DFT results

Compound; Case; Method; ⁶⁹Ga quadrupole coupling constant [MHz]; Spin density integrated over the atom's Voronoi cell [electrons]
hexagonal GaN; (Sc_Ga + Mn_Ga) complex, charge -1, spin 5/2, about Cs symmetry, nucleus: Ga with 4 N at 1.90 to 1.97 Å, 3.18 Å from the atom with the most spin, mean of 2 alike; PBEsol on HSE06 geometries; -11.4; 0.011